Calculated properties

Crystal	Space group	Functional	Energy of mixing from Ga2Al2N3P and In2Al2N3P in the Cmm2 structure [meV/atom]
In₃GaAl₄N₆P₂	Cm	PBEsol	14.27